Calculated properties

Compound & Symmetry & Case & Functional & Remark & Formation energy [eV] \\
\hline
Hf4FeIr3 & I4/mmm & neutral Ir vacancy (8-fold site), 32-atom cell, from the pure elements & DFT (PBEsol) & - & 2.4 \\
trigonal Pt$_{5}$S$_{4}$Se$_{5}$Te & P3m1, no. 156 & Se$_{\mathrm{S}}^{0}$ (site 2 of 4), 45-atom cell, from the pure elements & r²SCAN+D3(BJ) & - & 0.1 \\
orthorhombic ordered PbSe$_{0.75}$Te$_{0.25}$ & Cmmm, no. 65 & V$_{\mathrm{Se}}^{0}$ (site 2 of 2), 32-atom cell, from the pure elements & PET-MAD-S 1.6 (machine-learned potential) & - & 2.8 \\
monoclinic Sn$_{3}$Ge$_{4}$S$_{3}$Te$_{4}$ & Cm, no. 8 & S$_{\mathrm{Te}}^{0}$ (site 3 of 4), 42-atom cell, from the pure elements & DFT (PBEsol) & - & -0.3 \\
tetragonal Ti$_{4}$Nb$_{4}$Zn & I4/mmm, no. 139 & Zn$_{\mathrm{Nb}}^{0}$, 27-atom cell, from the pure elements & vdW-DF3-opt2 & doubtful: it includes the strain energy of another functional's geometry & 0.0 \\
rhombohedral In$_{4}$GaAl$_{2}$As$_{7}$ & R3m, no. 160 & V$_{\mathrm{Al}}^{0}$ (site 2 of 2), 42-atom cell, from the pure elements & DFT (PBEsol) & doubtful & 3.0 \\
orthorhombic K$_{2}$PdO$_{2}$ & Cmc2$_{1}$, no. 36 & Li$_{\mathrm{i}}^{0}$, 30-atom cell, from the pure elements & MACE-MPA-0 (machine-learned potential) & - & 0.1 \\
monoclinic MnGeCl$_{4}$ & C2/m, no. 12 & Ge$_{\mathrm{Mn}}^{0}$, 36-atom cell, from the pure elements & HSE06 hybrid DFT & doubtful: it includes the strain energy of another functional's geometry & 2.7 \\